Within hybrid DFT (HSE06), SrZnOSe (P6_3mc, hexagonal) is found to have a calculated band gap of 3.1 eV.
Within DFT (r2SCAN), Ba2Pd5Au12 (R-3m, rhombohedral) is found to have a formation energy of -0.4 eV per atom.
LaPt5Ge3 (Cmcm, orthorhombic) was studied in DFT (r2SCAN), where its formation energy equals -0.7 eV per atom.
Within DFT (r2SCAN), PdPt4 (Immm, orthorhombic) (remark: the magnetic order is undecided) is found to have a largest atomic moment of 0.32 μB, a magnetisation of 0.21 T, a size of the spin polarisation at Fermi level of 18 % and a lead of parallel spins over the best other order of 2 meV per magnetic atom.
Within DFT (r2SCAN), the orthorhombic gadolinium disilicate(210) surface (Pnma, orthorhombic) is found to have a surface energy of 1.1 J/m².
HoPtGe (Pnma) was studied in DFT (r2SCAN), where its formation energy equals -1.2 eV per atom.
the Ag2In2TeSe3(20-1) surface (C2, monoclinic) was studied in r2SCAN+rVV10, where its surface energy equals 0.4 J/m².
The (010) surface of Ti5Al2 (C2/m) was studied in DFT (r2SCAN), where its work function equals 3.7 eV.
Y20MnSi11 (Amm2, orthorhombic) was studied in DFT-LDA, where its density equals 4.81 g/cm³, its energy above competing phases equals 43 meV/atom and its states at Fermi level equals 0.64 per eV per atom.
BeGeN2 (Pna2_1, orthorhombic) was studied in DFT (r2SCAN), where its volume equals 9 Å³ per atom.
MgGa2SnN4 (I-42m, tetragonal) was studied in DD-RSH-CAM, where its calculated band gap by DD-RSH-CAM equals 2.82 eV.
Measurements on Ca3V2O8 (II, trigonal, R3c) find a density of 3.172 g/cm³. tricalcium divanadate (P-1, triclinic) (nonmagnetic calculation) was studied in DFT (r2SCAN), where its density equals 3.54 g/cm³ and its cohesive energy equals 6.04 eV/atom.
PtCuZn2 (Pmmn, orthorhombic) was studied in DFT (r2SCAN), where its shear modulus equals 42 GPa and its Young's modulus equals 116 GPa.
Within DFT (r2SCAN), NiGaAlO4 (P4_122, tetragonal) is found to have a largest atomic moment of 1.63 μB, a magnetisation of 0.00 T and a lead of parallel spins over the best other order of -5 meV per magnetic atom.
lithium beryllium silicate (I-4, tetragonal) was studied in hybrid DFT (HSE06), where its calculated band gap equals 8.2 eV.
Ag4Bi2O5 (Pnna) was studied in r2SCAN+rVV10, where its shear modulus equals 20 GPa and its Young's modulus equals 54 GPa.
Sc2ZrCo (Pnma, orthorhombic) was studied in DFT (r2SCAN), where its formation energy equals -0.1 eV per atom.
Li2SrSnO4 (I-42m, tetragonal) was studied in DFT (r2SCAN), where its shear modulus equals 39 GPa and its Young's modulus equals 101 GPa.
the GdFe4B(11-22) surface (P6/mmm, hexagonal) was studied in DFT (r2SCAN), where its surface energy equals 2.1 J/m².
Zr3GeO8 (I-42m, tetragonal) was studied in a search for hops corrected in HSE06 (with a learned potential, which alone relaxed some or all structures), where its migration barrier for O by vacancies in all three directions, by HSE06 equals 1.33 eV.
Bi2SnTe4 (R-3m, rhombohedral) was studied in the study of doping limits (r2SCAN+rVV10, against HSE06's band edges), where its n-type doping limit below the conduction-band bottom equals 0.286 eV and its p-type doping limit above the valence-band top equals 0.03 eV.
Within DFT (r2SCAN), Mg12Pt60O (C2, monoclinic) (nonmagnetic calculation) is found to have a formation energy of -0.4 eV per atom.
Within DFT-LDA, the (20-21) surface of Y3GeN2 (P63/mmc) is found to have a surface energy of 1.4 J/m².
K2PdC2 (P-3m1, trigonal) was studied in DFT (r2SCAN), where its formation energy equals -0.1 eV per atom.
Li3Ag7Sn2 (I4/mmm, tetragonal) was studied in DFT (r2SCAN), where its magnetic moment equals 0.0 μB per atom.
Within the study of a defect (r2SCAN, against HSE06's band edges), Ga_i in perovskite YGaO3 is found to have a defect's formation energy in mid-gap, under the growth that favours it of 3.63 eV and an interstitial's formation energy in mid-gap, from its element of 3.63 eV.
Within r2SCAN+rVV10, ordered Zr0.5Ti0.5Te2 (P2/m, monoclinic) is found to have a volume of 29 Å³ per atom.
SrCa(CO3)2 (Pmc21) was studied in r2SCAN+rVV10, where its shear modulus equals 36 GPa and its Young's modulus equals 93 GPa.
Within r2SCAN+rVV10, Sc4GaTe (P4/nmm, tetragonal) is found to have a mean surface energy of the equilibrium shape of 1.23 J/m², a share of the equilibrium shape on its main form of face of 34 %, a flatness of the equilibrium shape of 1.081, an elongation of the equilibrium shape of 1, a sphericity of the equilibrium shape of 0.95 and a formation energy of a 5 nm particle of -0.498 eV per atom.
Within DFT (r2SCAN), the TbAl4(013) surface (Imma, orthorhombic) is found to have a work function of 4.0 eV.
Experiment gives Pb3V2O8 (P21/c) a formation enthalpy of -567.7 kcal/mol (powder, 298.15 K, from the elements, solution calorimetry). Within r2SCAN+U, Pb3V2O8 (R-3m) (no spin) is found to have a formation energy of -2.0 eV per atom.
spinel CdCr2O4 (Fd-3m) was studied in DFT (r2SCAN) (remark: the magnetic order is undecided), where its largest atomic moment equals 2.43 μB, its magnetisation equals 0.00 T and its lead of parallel spins over the best other order equals -4 meV per magnetic atom.